{"formula": "orthorhombic Bi2SiS5", "sg": "No. 33", "xc": "r2SCAN+rVV10", "crystal density [g/cc]": 4.82, "E_compound − E_competing phases [meV/atom]": 31, "cohesive energy [eV/atom]": 3.70}
{"formula": "Ba2CuTaTe5", "sg": "Pm", "xc": "r2SCAN meta-GGA", "ΔEf [eV/atom]": -1.06}
{"formula": "tetragonal V6ZnIn", "sg": "No. 123", "case": "(211) facet", "xc": "r2SCAN meta-GGA", "surface energy γ [J/m2]": 2.18}
{"formula": "TiV2O4", "sg": "Fd-3m", "case": "(310) surface", "xc": "r2SCAN+U", "VBM depth below vacuum [eV]": 3.73}
{"formula": "triclinic Si2S5", "sg": "No. 2", "xc": "r2SCAN+rVV10", "calculated lowest direct bandgap [eV]": 2.54}
{"formula": "monoclinic Sc6Mn3Ni7Ga2", "sg": "No. 12", "xc": "DFT-LDA", "GBT spin-spiral twist rate [° per nm]": 0}
{"formula": "trigonal LaMg3N3", "sg": "No. 162", "xc": "r2SCAN meta-GGA", "calculated band gap [eV]": 2.11}
{"formula": "trigonal Ir2Si3", "sg": "No. 164", "xc": "r2SCAN meta-GGA", "volume per atom [Å3/atom]": 14.5}